Calculated properties

Calculations on triclinic CuVF6 [P-1] with hybrid DFT (HSE06) yield a theoretical smallest direct gap of 3.41 eV.